DFT results

Formula & Symmetry & Functional & Result \\
\hline
C10H9AuBrNS & P-1 & r2SCAN+rVV10 & calculated lowest direct bandgap 3.18 eV; bandgap calculated with spin–orbit coupling (SOC) 3.08 eV \\
Cu₂ZnSnTe₃Se & Cm & r2SCAN+rVV10 & modulus of rigidity (G) 24.5 GPa; Young modulus 64.4 GPa; Poisson ratio (ν) 0.31; density 5.99 g/cm3; incompressibility K 57.2 GPa; universal anisotropy index A^U 0.81 \\
Ti3GaC & Cmcm & r²SCAN & avg. Bader vol. (Ti) 11.1 Å^3; avg. Bader vol. (Ga) 23.2 Å^3; avg. Bader vol. (C) 13.7 Å^3 \\
CaPtP2O7 & Imma & r²SCAN & E above hull 9 meV/atom; cohesive energy (E_coh) 5.44 eV/atom; density 4.87 g/cm3; E_form (SOC) -2.309 eV/atom \\